Computed values

Rh substituting for Si (Rh_Si) in beta-Si₃N₄ (space group P6₃/m, hexagonal) was studied in DD-RSH-CAM, where its distance from the Rh atom to its nearest neighbour, N (charge -2) equals 2.01 Å, its displacement of the Rh atom from the lattice site (charge -2) equals 0.13 Å, its distance from the Rh atom to its nearest neighbour, N (charge -4) equals 2.04 Å, its displacement of the Rh atom from the lattice site (charge -4) equals 0.65 Å, its distance from the Rh atom to its nearest neighbour, N (charge -5) equals 2.01 Å and its displacement of the Rh atom from the lattice site (charge -5) equals 0.74 Å.